DFT results

| Crystal | Symmetry | Theory | Volume per atom [Å³/atom] |
|---|---|---|---|
| V₂RhCo | P4/mmm, No. 123 | GGA-PBEsol | 12.2 |
| Ag3Cu3Ga2 | Pmmm | GGA-PBEsol | 14.3 |